Computed values

Crystal, Space group, Theory, Remark, E_form [eV atom⁻¹]
LiCa2SbO, P4/mmm, PBEsol+D3, -, -1.95
TlGeI3, "R-3, #148", DFT-LDA, doubtful: it includes the strain energy of another functional's geometry, -0.68
Ni2ZrGe2, "I4/mmm, #139", SOGGA, doubtful: it includes the strain energy of another functional's geometry, -0.67
Hf2Ti2CN, Pm, WC, doubtful: it includes the strain energy of another functional's geometry, -1.11
Mg4ZnS2Se3, "Imm2, #44", optB88-vdW, doubtful: it includes the strain energy of another functional's geometry, -1.34
GaY2Ag, "Fm-3m, #225", DFT-LDA, -, -0.52
GaScInN3, "Imm2, #44", HSE06 hybrid DFT, -, -0.60
Y2AgF8, "C2/m, #12", DFT (PBEsol), -, -3.25
SrRhZn, "P-6m2, #187", mBEEF, -, -0.36
W4Pd, Fmmm, vdW-DF3-opt2, -, 0.05
Ta6BSi2, P-62m, DFT (PBEsol), -, -0.49
PtAlO2, R-3m, RPA@r²SCAN, -, -2.20
TaHfSi2P2, P4mm, r2SCAN meta-GGA, -, -0.74
NbTiSi, "I4/mmm, #139", mBEEF, -, -0.57
V2PtGa, "P4/mmm, #123", RPA@r²SCAN, -, -0.47
YNaSTe, "Cmmm, #65", HSE06 hybrid DFT, -, -1.71
Zn7Se3Te4, R3m, PET-MAD-S 1.6 (machine-learned potential), -, -0.69
Al2GeSe, "I-42d, #122", r2SCAN meta-GGA, -, -0.44
ScYTl2Te3S, "Pm, #6", WC, -, -1.15
VAl, "Cmmm, #65", HSE06 hybrid DFT, doubtful: it includes the strain energy of another functional's geometry, -0.34
InGa3AlN5, "R3m, #160", rev-vdW-DF2, doubtful: it includes the strain energy of another functional's geometry, -0.61
NaGaO2, R-3m, RPA@r²SCAN, -, -1.77
Ti4PtCu, "P4/mmm, #123", DFT (PBEsol), -, -0.40
BaGeF4, "Amm2, #38", DFT-LDA, doubtful: it includes the strain energy of another functional's geometry, -3.15
ZrPdP, "P-62m, #189", r²SCAN+rVV10, -, -1.17
HfZrNbN3, "P6_3mc, #186", r2SCAN meta-GGA, -, -1.67
BaSr3Mg2Sb2As2, "Cm, #8", vdW-DF, -, -1.14
H5NI2, Imm2, r²SCAN+D3(BJ), -, -0.45
Ti4C2SSe, "P-6m2, #187", HSE06 hybrid DFT, -, -1.33
RuGaGe, "F-43m, #216", DFT (PBEsol), -, -0.08
Y4ZrTa3As4, "C2/m, #12", LAK, doubtful: it includes the strain energy of another functional's geometry, -0.86
In4Ga2P3Sb3, Pmm2, HSE06 hybrid DFT, -, -0.25